Calculated properties

2H-MoSe2 [P63/mmc], Ca substituting for Mo, 5.56% Ca | rVV10 (remark: doubtful: the moment doesn't fit the electron count, so bands are partly filled on this k-mesh) | total magnetic moment per cell: 1.452 Bohr magnetons | maximum site-projected spin moment: 0.170 Bohr magnetons
NbCl2BrI [No. 71], neutral vacant Br site, 30-atom cell | vdW-DF-cx (remark: doubtful: the moment doesn't fit the electron count, so bands are partly filled on this k-mesh) | total magnetic moment per cell: 1.983 Bohr magnetons | maximum site-projected spin moment: 0.886 Bohr magnetons
Mg3HgS4 [No. 65], As atom occupying a S lattice site (next to 2 Hg and 4 Mg), 1 in 16 | BLYP (remark: doubtful) | total magnetic moment per cell: 0.245 Bohr magnetons | maximum site-projected spin moment: 0.038 Bohr magnetons
15R-SiC [R3m], Mg substituting for Si (site 4 of 5), 1 in 35 | GGA-PBEsol (remark: doubtful: the moment doesn't fit the electron count, so bands are partly filled on this k-mesh) | total magnetic moment per cell: 1.875 Bohr magnetons | maximum site-projected spin moment: 0.206 Bohr magnetons
Ba4PtO6 [No. 167], Nb atom occupying a Pt lattice site, 1 in 4 | r2SCAN+rVV10 | total magnetic moment per cell: 1 Bohr magnetons | maximum site-projected spin moment: 0.254 Bohr magnetons
CuBC4N4 (copper(I) tetracyanoborate) [No. 215], Zn atom occupying a C lattice site, 1 in 16 | GGA-PBEsol | total magnetic moment per cell: 2 Bohr magnetons | maximum site-projected spin moment: 1.022 Bohr magnetons
LiBaAs [No. 187], Y atom occupying a Ba lattice site, 1 in 8 | LDA (remark: doubtful) | total magnetic moment per cell: 0.172 Bohr magnetons | maximum site-projected spin moment: 0.023 Bohr magnetons
SrCuMnTe3 [No. 11], neutral Mn on the Cu site, 24-atom cell | HISS | total magnetic moment per cell: 22 Bohr magnetons | maximum site-projected spin moment: 4.532 Bohr magnetons